GeSnO₃ (space group Pm3̄m)
functional: MACE-MPA-0 (machine-learned potential)
formation energy: -1.13 eV/atom

AcOH (space group R3̄m)
functional: GAM
formation energy: -1.89 eV/atom

CoPtCu6 (space group P-6m2)
functional: hybrid DFT (HSE06)
formation energy: -0.06 eV/atom

Zn₃SiGe₂C₃S₃ (space group P31c)
functional: DFT (PBEsol)
formation energy: -0.06 eV/atom

Ta₃Ti₃Ir₂ (space group R32)
functional: OFR2
remark: doubtful: it includes the strain energy of another functional's geometry
formation energy: -0.56 eV/atom

TaSi₅CGe₅ (space group P3m1)
functional: rSCAN
remark: doubtful: it includes the strain energy of another functional's geometry
formation energy: 0.41 eV/atom

Co₄AgPd (space group P4/mmm)
functional: SCAN
remark: doubtful: it includes the strain energy of another functional's geometry
formation energy: 0.13 eV/atom

IrNiAg₃Ru₂ (space group Cm)
functional: SevenNet-l3i5 (machine-learned potential)
formation energy: 0.46 eV/atom

BaSrPbRuO₆ (space group F4̄3m)
functional: MACE-MPA-0 (machine-learned potential)
remark: not the ground state
formation energy: -1.82 eV/atom

TaNbW2 (space group Pmmm)
functional: DFT (r2SCAN)
formation energy: -0.05 eV/atom

La₂SnBr₂ (space group R3̄m)
functional: r2SCAN+rVV10
formation energy: -1.78 eV/atom

TiAg₆Al₆ (space group Immm)
functional: PET-OMat-S (machine-learned potential)
formation energy: -0.02 eV/atom

Al₅GaPN₂Sb₃ (space group Cm)
functional: DFT (r2SCAN)
formation energy: -0.31 eV/atom

Sn₂Cd₃Se₃Te₂ (space group R3m)
functional: DFT (r2SCAN)
formation energy: -0.40 eV/atom

SrMg₂AgSi (space group I4mm)
functional: DFT-LDA
formation energy: -0.35 eV/atom

Pt₅NiSi₆ (space group C2/m)
functional: DFT (r2SCAN)
remark: doubtful: it includes the strain energy of another functional's geometry
formation energy: -0.46 eV/atom